Simulation summary

Calculations on the (11-20) surface of Ba2Pd6CuP in R-3m (10.2 Å film) with LDA yield a WF of 3.7 eV. Calculations on a free-standing 2D crystal of SbAsTe$_{3}$ in No. 62 (1-layer-thick film) with r2SCAN+D3(BJ) yield a formation energy per atom of 0.0 eV atom⁻¹. With MACE-MPA-0 (machine-learned potential), we obtain for a neutral Ni-site vacancy (v$_{Ni}$) in NiV$_{7}$ in No. 229 (32-atom simulation cell, Ni-rich chemical potentials) a formation enthalpy of 2.9 eV. With BEEF-vdW, we obtain for the (001) face of CuPt$_{2}$Hf in No. 59 (9.6 Å thin film) a WF of 5.1 eV. With MS-B86bl, we obtain for Au$_{23}$AgNb$_{8}$ in No. 107 a density of states within about 0.4 eV of the Fermi energy of 0.538 states/eV per atom. Calculations on Sn$_{3}$Au$_{2}$ in No. 167 with AM05 (remark: doubtful: it includes the strain energy of another functional's geometry) yield a formation energy per atom of 0.0 eV atom⁻¹. Calculations on a substitutional Tl impurity at the In site (Tl$_{In}$) in InIr$_{3}$B in No. 166 (1 out of 7) with GAM yield a density of states within about 0.4 eV of the Fermi energy of 0.432 states/eV per atom. Calculations on a substitutional vanadium impurity at the Ru site in orthorhombic RuB$_{2}$ (1 out of 8) with MS1 yield a density of states within about 0.4 eV of the Fermi energy of 0.193 states/eV per atom.